With r2SCAN on HSE06 geometries, we obtain for the point defect Ru_Zr in m-ZrO₂ (charge +2, spin 1, about C1 symmetry, nucleus: O with 1 Ru at 1.84 Å and 2 Zr at 2.29 to 2.30 Å, 1.84 Å from the atom with the most spin) (remark: the ground state is unsure; in a test radical the isotropic part was over 25% off the all-electron value) a ¹⁷O A_iso of -13.5 MHz and an A_dip(¹⁷O) (A∥ = A_iso + 2A_dip) of -11.3 MHz.
Calculations on an In atom (bonded to 6 O; to 7 O without the defect; 3.68 Å from the defect) at an O vacancy (charge +2; the missing O was bonded to 1 In and 2 Zn; nearest metals In at 2.2 Å, Zn at 2.3 Å, Zn at 2.5 Å, In at 3.2 Å and In at 3.7 Å) in amorphous In-Zn-O with In:Zn = 5:1 with HSE06 on r2SCAN geometries (remark: such values missed their lab check, which had only other elements; a learned potential made the glass; the sign means little, as η is near 1) yield a quadrupole coupling constant C_Q of ¹¹⁵In of -279 MHz.
With r2SCAN molecular dynamics, we obtain for one impact of a neutral 50 eV Ar atom on bare Mo(110) (incident along the normal, aimed at a point 0.1 Å from the middle of the widest gap between the top atoms, on a line that passes 1.56 Å from Mo at the top and 1.72 Å from Mo at the top, slab at 0 K, depths below the host's highest atom, negative above it) (remark: one trajectory, not a mean) a projectile depth position (t = 209 fs) of -4.39 Å.
Calculations on the point defect K_Ga in monoclinic Ga₂O₃ (charge +2, spin 2, on the Ga site with 4 O at a mean 1.84 Å, about C1 symmetry, nucleus: O with 2 Ga at 1.87 to 1.96 Å and 1 K at 2.36 Å, 3.69 Å from the atom with the most spin) with DFT-HSE06 (remark: a lower, rearranged state exists; the ground state is unsure) yield a smallest-magnitude principal value of the ¹⁷O hyperfine tensor of 15.7 MHz, an oxygen-17 hyperfine interaction tensor eigenvalue with the middle absolute value of 16.2 MHz, a largest-magnitude principal value of the ¹⁷O hyperfine tensor of -76.8 MHz and an A_iso^core(¹⁷O) of 26.2 MHz.
Calculations on an O atom (bonded to 3 In and 1 Ga; 3.51 Å from the defect) at an O vacancy with one H 4.4 Å away (charge +1; as H on metal; the missing O was bonded to 1 In and 2 Ga; the metals nearest to the vacant site are Ga at 2.1 Å, Ga at 2.5 Å, In at 2.7 Å, In at 3.1 Å and Ga at 3.2 Å) in amorphous In-Ga oxide (In:Ga = 2:1) with DFT-r2SCAN (remark: such values missed their lab check; a learned potential made the glass) yield a C_Q(¹⁷O) of 3.27 MHz and an EFG asymmetry parameter η of 0.60.
Calculations on the reaction Si2H6(g) → SiH3* + SiH3* (dissociative adsorption) at the two atoms of one dimer (bare As and bare As) on clean β2(2×4) reconstruction of GaAs(001) (the dimer is a top one, 2.55 nm² cell) with rev-vdW-DF2//r2SCAN+rVV10 (remark: r2SCAN+rVV10 missed its lab check on barriers) yield an activation barrier from the adsorbed state of 1.91 eV, a TS energy vs. separated reactants of 1.46 eV, an activation energy of the reverse reaction of 0.68 eV and an overall activation energy, largest rise from any state to a later one of 1.91 eV.
With HSE06+D3(BJ), we obtain for a W vacancy near the interface of amorphous HfO₂ on monolayer WS₂ (3.1 Å into the monolayer WS2 from interface 2, at a site bonded to 6 S) (remark: one site in one model; the carrier is trapped on other atoms nearby; this method missed its lab check) an isotropic hyperfine coupling constant A_iso of the 183W nucleus with the most spin density, charge state -2 of -6.6 MHz.
Calculations on a Ga atom (bonded to 5 O; 2.68 Å from the defect) at interstitial H (charge -1; as a hydroxyl; nearest metals Zn at 2.4 Å, In at 2.5 Å, In at 2.5 Å, Ga at 2.7 Å and Ga at 2.7 Å) in In-Ga-Zn oxide (amorphous, 2:3:1 metal atomic ratio) with DFT-r2SCAN (remark: not checked against measurements; a learned potential made the glass; metals trap two of the electrons, and in HSE06 such forms are almost never as stable as charge +1; without the cell's charged background, about 0.2 eV higher per unit of positive charge; with the core hole its sign may differ) yield an initial-state ΔBE(Ga 1s) vs. the Ga mean in the defect-free film of 0.60 eV and a Ga 1s binding energy shift in the initial-state approximation, relative to the same atom without the defect of 0.19 eV.
With rev-vdW-DF2, we obtain for CO₂ on O/Ru(101̄5) at an O precoverage of 14.8 atoms/nm² (1.35 nm² cell) (remark: the search may have missed a lower arrangement of the layer) a longest intra-adsorbate O-C bond length of 1.18 Å.
Calculations on an In atom (bonded to 6 O; 3.60 Å from the defect) at interstitial H (charge -1; as H on metal; nearest metals Zn at 1.7 Å, In at 1.8 Å, In at 2.8 Å, In at 2.8 Å and Ga at 3.4 Å) in amorphous In-Ga-Zn oxide (In:Ga:Zn = 3:1:2) with LAK on r2SCAN geometries (remark: such values missed their lab check, which had only other elements; a learned potential made the glass; usually not the lowest form at this charge; the sign means little, as η is near 1) yield a quadrupole coupling constant C_Q of ¹¹⁵In of -189 MHz.
With DD-r2SCAN, we obtain for Cu on Zn's site next to a vacancy of O in wurtzite ZnO in P63mc (net spin 1 μB at charge 0 and 0 μB at charge -1) (remark: one charge is never the lowest (negative U); the carrier changes its orbital on the way; such barriers missed their lab check, and real ones can be far lower) a classical e⁻ capture barrier (CCD curve crossing, q_initial = 0) of 0.01 eV, an electron capture barrier from Marcus theory (initial charge state 0) of 0.01 eV and a Marcus-theory energy barrier to hole capture, initial charge -1 of 0.40 eV.
With harmonic transition-state theory on r2SCAN+rVV10//rev-vdW-DF2, we obtain for the reaction AlH2(CH3)* → AlH(CH3)* + H* on Al-terminated Ni2Al3(10-11) (remark: the same calculation in rev-vdW-DF2 missed its lab check on barriers) a decadic logarithm of the forward rate coefficient in s⁻¹ at 200 °C of 9.6, a decadic logarithm of the forward rate coefficient in s⁻¹ at 300 °C of 10.3, a decadic logarithm of the forward rate coefficient in s⁻¹ at 400 °C of 10.7, a common logarithm of the rate constant of the back reaction in s⁻¹ per site, at 300 °C and unit coverages of 10.2 and a reactive sticking coefficient at 300 °C (log10) of 0.0.
Calculations on a Co atom (in C2CoNO3; bonded to N and 2 C, and to N of the surface) of the adsorbed product of the step Co(CO)3(NO) → Co(CO)2(NO)* + CO on β-Si₃N₄(0001) surface with 6.0 NH₂ and 6.0 NH groups per nm² (coverage 0.67 per nm²) with r2SCAN+rVV10 (remark: the product may have lower forms) yield a length of the Co–N bond of 1.63 Å, a smallest bonded Co–C distance of 1.75 Å, a Co-C bond length (max) of 1.76 Å, an adsorbate–surface Co–N bond length of 2.06 Å and a z − z(top heavy atom of the adsorbate-free surface) of 1.9 Å.
Calculations on a nearest-neighbor Cuᵢ–Ga_Al pair in sapphire (Al₂O₃) (charge 0, spin 1/2, about C3 symmetry, nucleus: O with 3 Al at 1.84 to 2.04 Å and 1 Ga at 1.92 Å, 1.92 Å from the atom with the most spin, mean of 3 alike) with r2SCAN on HSE06 geometries (remark: this charge is never the stable one; in a test radical the isotropic part was over 25% off the all-electron value) yield a ¹⁷O A_iso of -40.9 MHz and an A_dip(¹⁷O) (A∥ = A_iso + 2A_dip) of -5.65 MHz.
With RPBE on r2SCAN geometries, we obtain for Ca migration by the vacancy mechanism in TaSi2 in P6222 (on Si's site, paired with a vacancy of Si) (remark: not checked against measurements; activation energies built on it missed their lab check) a migration energy along [001] of 1.95 eV, an upper bound on the 3D migration barrier of 2.17 eV and an energy of the highest solute–vacancy exchange transition state above the lowest-energy solute–vacancy pair of 1.78 eV.
Calculations on a nearest-neighbor Ga_Si–Ga_Si pair in 4H-SiC (4H polytype, charge -1, spin 1/2, on the hexagonal site of Si and the hexagonal site of Si, about Cs symmetry, nucleus: Si with 4 C at 1.85 to 1.90 Å, 3.56 Å from the atom with the most spin, mean of 2 alike) with r2SCAN on HSE06 geometries (remark: the isotropic part lacks core polarization) yield a ²⁹Si Fermi contact term of 8.68 MHz and an anisotropic part b of the silicon-29 hyperfine interaction (where A∥ = a + 2b) of -0.25 MHz.